Calculated properties

Crystal; Symmetry; Functional; Result
Mg₄Ga₂BiSbN₈; Pm; DFT-r2SCAN; "mean distance from Sb to its 4 nearest neighbours 2.012 Å; mean distance from Bi to its 4 nearest neighbours 2.131 Å"
Ga₃Al₂N₃Sb₂; Cm; DFT-r2SCAN; mean distance from Sb to its 4 nearest neighbours 2.776 Å
Bi₃Sb₅O₄S₈; Imm2; r2SCAN+D3(BJ); mean distance from Sb to its 4 nearest neighbours 2.475 Å